| Compound | Symmetry | Method | Remark | Result |
|---|---|---|---|---|
| KSn2I6 | C2/m, no. 12 | r2SCAN+rVV10 | - | colour parameter L* 46; CIELAB a* 11; b* 2; colour coordinate C* (CIELAB) 11 |
| FePt2Cu | Pmmm, no. 47 | r2SCAN | - | enthalpy of formation -0.3 eV per atom |
| LiGe2O2(AsO4) | C2/c, no. 15 | r2SCAN | - | mean Li Bader volume 3.1 Å^3; mean Ge Bader volume 7.6 Å^3; mean As Bader volume 13.1 Å^3; mean O Bader volume 14.2 Å^3 |
| CsLiThTe3 | Cmcm | r2SCAN+rVV10 | - | Li NQCC (absolute value) 0.037 MHz; highest Li NQR frequency 0.020 MHz; EFG Vzz (Th) -6.98 ×10²¹ V/m²; electric field gradient asymmetry η at the thorium nucleus 0.90; Th NQCC (absolute value) 525 MHz; highest Th NQR frequency 141 MHz |
| C8H6Cl2O2 | P-1 | r2SCAN+rVV10 shifted to the HSE06 gap | - | direct absorption onset at α = 1 μm⁻¹ 4.54 eV; calculated onset energy in excess of the band gap Eg 0.17 eV; direct absorption onset at α = 10 μm⁻¹ 4.54 eV; direct contribution to the absorption coefficient at 589 nm 0.00 per μm; theoretical maximum power conversion efficiency of a 0.5 μm thick solar cell from direct absorption 0.0 % |
| Sr4PdPt | I4_1/amd, no. 141 | r2SCAN | - | closest Sr–Pt contact distance 3.19 Å; closest Sr–Pd contact distance 3.22 Å |
| SrPdPtBi2 | P2_1/m, no. 11 | r2SCAN+rVV10 | - | average volume per atom 25 Å³ per atom |
| SrSc2F8 | C2/m | r2SCAN | - | EFG Vzz (Sr) 2.43 ×10²¹ V/m²; electric field gradient asymmetry η at the strontium nucleus 0.54; Sr NQCC (absolute value) 17.9 MHz; highest Sr NQR frequency 2.92 MHz; EFG Vzz (Sc) 1.72 ×10²¹ V/m²; electric field gradient asymmetry η at the scandium nucleus 0.05 |
| NdAu2Si2 | I4/mmm | r2SCAN | - | enthalpy of formation -0.7 eV per atom |
| PrPt5 | P6/mmm, no. 191 | r2SCAN | - | second-order elastic constant C11 293 GPa; second-order elastic constant C12 148 GPa; second-order elastic constant C13 138 GPa; second-order elastic constant C33 365 GPa; second-order elastic constant C44 73.9 GPa |
| LiTb5Sn3 | P6_3/mcm, no. 193 | r2SCAN | 4f levels left out | calculated band gap with SOC 0.00 eV |
| Zr(PO4)F | C2/c | r2SCAN | - | bulk modulus under hydrostatic loading 34.2 GPa |
| ScPd2AgGa2 | P-3m1, no. 164 | r2SCAN | - | unscreened Drude plasma energy 5.82 eV; minimum principal-axis bare plasma energy ħω_p,min 5.20 eV; first (lowest) plasmon energy 12.76 eV; plasmonic figure of merit −ε′/ε″ at 633 nm 0.85; absorptance averaged over the solar spectrum in the opaque limit 34 %; luminous transmittance T_lum for a 10 nm thin film 41 % |
| DyNiIn | P-62m, no. 189 | r2SCAN | - | dip position in the reflection spectrum 620 nm; dip reflectivity R_dip 51 % |
| Hf4BiSbAs2 | P-6m2, no. 187 | r2SCAN | - | density of electronic states at εF 0.24 per eV per atom |
| Fe3Ni2Pd2 | Cmmm, no. 65 | r2SCAN | - | density of electronic states at εF 0.61 per eV per atom |